We ran WC on ferroelectric LiTaO3 (R3c) (remark: doubtful: it includes the strain energy of another functional's geometry) and found that its enthalpy of formation is -2.9 eV atom⁻¹. Experimentally, it has a formation enthalpy of -1419.2 kJ/mol (hexagonal, 298 K). When a neutral Ge-on-Si antisite (GeSi) in tetragonal Si2CGe (No. 115) (under -1% of biaxial strain in the (001) plane (on the ordered crystal's own axes), 32-atom cell, from the pure elements) is calculated with GGA-PBEsol (remark: doubtful: it includes the strain energy of another functional's geometry), the formation enthalpy is 0.5 eV. We ran r²SCAN on Ni-site Cu (CuNi) in tetragonal NiCo3Si8 (No. 139) (1 in 4) and found that its electronic DOS in a window of about ±0.4 eV centered on the Fermi energy is 0.220 states/eV per atom. When the (010) surface of Pt2S2SeTe (Cm) (7.5 Å film) is calculated with DFT-LDA, the average nearest-neighbour interatomic distance is 2.379 angstrom, the film thickness measured between the outermost atomic centers is 5.813 angstrom and the separation of the closest pair of atoms is 2.249 angstrom. When S-site I (IS) in trigonal HgS (No. 154) (1 in 12) is calculated with PBE+D3 (remark: doubtful: it includes the strain energy of another functional's geometry), the ΔE_sub is 0.6 eV. We ran PET-OMat-S (machine-learned potential) on orthorhombic TaTiSiGe (No. 59) and found that its enthalpy of formation is -0.3 eV atom⁻¹. We ran GGA-PBE on Ge-site Ga (GaGe) in tetragonal WGe2 (No. 139) (1 in 18) and found that its electronic DOS in a window of about ±0.4 eV centered on the Fermi energy is 0.292 states/eV per atom. We ran PBE0@PBE on the (11-20) surface of trigonal ZnSiN2 (No. 156) (6.1 Å film) and found that its calculated direct band gap is 3.404 eV. When a neutral P-on-I antisite in CdHgPI (Pmm2) (32-atom cell, from the pure elements) is calculated with DFT-LDA (remark: doubtful: it includes the strain energy of another functional's geometry), the formation enthalpy is 3.3 eV. We ran PW91 on the (110) surface of tetragonal LiBO2 (4.5 Å film) and found that its ionisation energy is 6.2 eV. When tetragonal InTlSe2 is calculated with HSE06@PBE, the calculated largest energy gap near the Fermi level is 0.904 eV and the calculated gap between the highest occupied and lowest unoccupied levels is 0.904 eV. In the lab, it shows a band gap of 1.1 eV. When a neutral Zn monovacancy (VZn) (site 1 of 3) in monoclinic Zn3MgO4 (No. 6) (32-atom cell, from the pure elements) is calculated with PBEsol+D3(BJ) (remark: doubtful: it includes the strain energy of another functional's geometry), the formation enthalpy is 6.4 eV. When the (10-10) surface of delta-SnAu (No. 194) (15.3 Å film) is calculated with GGA-PBEsol, the work function is 4.3 eV. We ran optB88-vdW on the (001) surface of orthorhombic SnCa2 (9.6 Å film) (remark: doubtful: it includes the strain energy of another functional's geometry) and found that its γ_surf is 1.0 J m-2. When Te-site Bi (BiTe) (next to 3 Cd and 1 Mg) in trigonal CdMgTe2 (No. 156) (1 in 18) is calculated with r²SCAN, the total magnetization of the cell is 0.999 μB and the maximum atom-resolved spin moment is 0.251 μB. When the (0001) surface of rhombohedral Ni2Fe3 (No. 166) (8.1 Å film) is calculated with WC, the γ_surf is 2.9 J m-2.